We ran HISS on Zn2Cd2MgTe5 (space group No. 44) and found that its calculated minimum direct energy gap is 2.341 eV. We ran PBEsol on RhZr2P (space group No. 38) (in the Zr2NiP lattice) and found that its average DOS within approximately ±0.2 eV of the Fermi level is 0.835 states/eV per atom, its Fermi velocity averaged over the Fermi surface is 3.205 10⁵ m/s, its directionally averaged bare plasma frequency is 4.060 eV and its ρ0λ averaged over transport directions is 10.78 10⁻¹⁶ Ω m². We ran LDA on AlIn2PSb2 (space group No. 119) and found that its cell volume per atom is 29 Å³/atom. When ZnCdTe2 (space group No. 160) (under +4.5% shear between [1-100] and [0001]) is calculated with PBEsol (remark: without LO-TO splitting), the highest phonon wavenumber at q = 0 (without LO–TO splitting) is 177 cm⁻¹. We ran PBEsol+DMFT on NiPt4Co (space group No. 123) and found that its highest long-lived on-site d-electron moment in the paramagnetic (PM) phase is 1.326 Bohr magnetons, its largest unscreened (instantaneous) d-shell local moment is 1.802 Bohr magnetons and its quasiparticle mass renormalization is 2.090. When Zn2OS (space group No. 122) ((100) plane strained biaxially by -3.6%, remaining dimensions unchanged) is calculated with PBEsol, the average in-plane stress (tensile positive) is -9.738 GPa. When Cu2BaGeS4 (space group No. 152) (3 GPa) is calculated with PBEsol (remark: without LO-TO splitting), the highest phonon wavenumber at q = 0 (without LO–TO splitting) is 406 cm⁻¹. We ran r²SCAN+D3(BJ)-ATM on LuSbO4 (space group No. 88) and found that its ε(0) is 33. We ran PBEsol on HfNb2Mo3 (space group Amm2) and found that its lowest zone-center optical phonon frequency (negative if imaginary) is 123.9 cm⁻¹, its λ is 0.535 and its electronic mean free path at room temperature is 6.349 nm. We ran r2SCAN on ZnCd2Se2Te (space group No. 156) (remark: without LO-TO splitting) and found that its highest phonon wavenumber at q = 0 (without LO–TO splitting) is 215 cm⁻¹. When Hg3CdSe3Te (space group No. 160) is calculated with PBEsol, the elastic tensor component C44 is 12.18 GPa, the νH is 0.367, the aggregate compressional wave velocity VP is 3.002 km/s, the speed of sound (shear waves, polycrystal) is 1.374 km/s and the θD^el is 148.3 K. When ZrSe2Cl2 (space group C2/m) is calculated with HSE06+D3(BJ), the calculated energy band gap is 1.7 eV. We ran PBEsol on Sr3Ag2Mg2P4 (space group P-3m1) (-2% biaxial strain in the (10-10) plane) and found that its cell volume per atom is 22 Å³/atom. When Sn2Cd2AsSb3 (space group No. 5) is calculated with HISS, the cell volume per atom is 32 Å³/atom. We ran r²SCAN+SOC on ZrAg5 (space group P-62m) and found that its cell volume per atom is 18 Å³/atom. When Bi4Te4SeS (space group No. 10) (in the Sn4Te4SeS lattice) is calculated with r²SCAN+rVV10, the calculated minimum direct energy gap is 0.307 eV. We ran PET-MAD-S 1.6 (machine-learned potential) on BiHgBaK (space group No. 216) and found that its lowest zone-center optical phonon frequency (negative if imaginary) is 33.46 cm⁻¹. We ran SCAN+rVV10 on ZnAuMg (space group No. 74) and found that its average DOS within approximately ±0.2 eV of the Fermi level is 0.237 states/eV per atom. We ran rigid-ion Morse (force field) on Sn2Ni2CaO7 (space group No. 139) (remark: not the ground state) and found that its cell volume per atom is 12 Å³/atom. When RhAuO2 (space group No. 194) is calculated with PBEsol, the directional harmonic mean hole mass ⟨1/mh*⟩⁻¹ is 3.635 m_0, the Voigt–Reuss–Hill shear modulus is 49.87 GPa, the Hill Young's modulus EH is 137.8 GPa, the elastic tensor component C11 is 251.3 GPa and the elastic tensor component C12 is 127.8 GPa. When WNb2C2 (space group No. 160) is calculated with PET-OMat-S (machine-learned potential), the formation energy from the elements is -0.4 eV per atom. We ran HSE06 on IrRuMoO6 (space group No. 156) (-0.5% isotropic strain within the (0001) plane) and found that its cell volume per atom is 9 Å³/atom. When PrCu2B2 (space group Fmmm) is calculated with PBEsol+SOC, the average DOS within approximately ±0.4 eV of the Fermi level is 1.474 states/eV per atom, the max. atomic spin moment ms is 1.519 Bohr magnetons and the largest magnitude of the atomic orbital moment μL is 1.350 Bohr magnetons. When Sb2OSe2 (space group C2/m) is calculated with rVV10 (remark: without LO-TO splitting), the highest phonon wavenumber at q = 0 (without LO–TO splitting) is 543 cm⁻¹. When Zn4SiGeO8 (space group No. 216) is calculated with r2SCAN (remark: without LO-TO splitting), the highest phonon wavenumber at q = 0 (without LO–TO splitting) is 797 cm⁻¹. When MgZrPdCu (space group F-43m) is calculated with PBEsol, the elastic tensor component C44 is 53.01 GPa, the directionally averaged bare plasma frequency is 4.853 eV, the ρ0λ averaged over transport directions is 9.528 10⁻¹⁶ Ω m², the νH is 0.350, the aggregate compressional wave velocity VP is 4.954 km/s and the speed of sound (shear waves, polycrystal) is 2.381 km/s. When ZnIn2PbCl6 (space group R3) is calculated with HSE06, the formation energy from the elements is -1.1 eV per atom. When Mg3CdGe8 (space group R-3m) is calculated with PBEsol, the elastic tensor component C33 is 81.22 GPa, the elastic tensor component C44 is 15.06 GPa, the ω_max(Γ) of the simulation cell is 266.2 cm⁻¹, the ΔH_mix relative to MgGe2 (R-3m) and CdGe2 (R-3m) is 3.959 meV per atom, the νH is 0.321 and the aggregate compressional wave velocity VP is 4.111 km/s. When AgW3 (space group No. 71) is calculated with PET-OMat-S (machine-learned potential) (remark: without LO-TO splitting), the highest phonon wavenumber at q = 0 (without LO–TO splitting) is 213 cm⁻¹. We ran PBEsol+DMFT on VHfI6 (space group No. 12) (+1.5% isotropic strain within the (0001) plane) and found that its highest long-lived on-site d-electron moment in the paramagnetic (PM) phase is 2.991 Bohr magnetons and its largest unscreened (instantaneous) d-shell local moment is 3.129 Bohr magnetons. We ran HSE06 on stannite-type SnZnAg2S4 (-1% isotropic strain within the (110) plane) and found that its lowest zone-center optical phonon frequency (negative if imaginary) is 48.75 cm⁻¹. When B5PAsSb3 (space group No. 160) (-1.5% isotropic strain within the (10-10) plane) is calculated with r2SCAN, the cell volume per atom is 16 Å³/atom.